Computed values

| Compound | Symmetry | Method | m_e* [m_0] |
|---|---|---|---|
| CsRbIn₂Cl₄ | P2/m | r2SCAN+rVV10 | 0.53 |
| NaMg2(SO3)2(OH)·H2O | P-1 | r2SCAN+rVV10 | 3.10 |
| spinel Lu₂CdSe₄ | - | r2SCAN+rVV10 | 0.21 |
| SrZr₂F₁₀ | C2/c | r²SCAN | 4.20 |